## MgMo2O4 in Fd-3m
r2SCAN+U results
formation energy: -2.25 eV/atom

## Pb2O3 in P21/c
r²SCAN results
formation energy: -1.07 eV/atom
measured: formation enthalpy = -491.7 kJ/mol (298 K)

## VRhIr2Pt2 in C2/m
r²SCAN results
formation energy: -0.36 eV/atom

## ordered Cd0.25Zn0.75S in P-43m
r2SCAN+rVV10 results
formation energy: -0.91 eV/atom

## CaSnSe2 in R-3m
r2SCAN+rVV10 results
formation energy: -1.33 eV/atom

## Na2Sc24Sb6N21 in C2/m
r²SCAN results
formation energy: -1.79 eV/atom

## TaNiAs2 in Pnma
r²SCAN results
formation energy: -0.30 eV/atom

## Ni2AuSn4 in R-3m
r²SCAN results
formation energy: -0.18 eV/atom

## Li2CaBr4 in I4/mmm
r2SCAN+rVV10 results
formation energy: -1.94 eV/atom

## MgZn2O3 in Cmc21
HSE results
formation energy: -1.94 eV/atom

## InAlSiS4 in I222
r²SCAN results
formation energy: -0.89 eV/atom

## Ba3TiO5 in I4/mcm
GGA-PBEsol results
formation energy: -2.99 eV/atom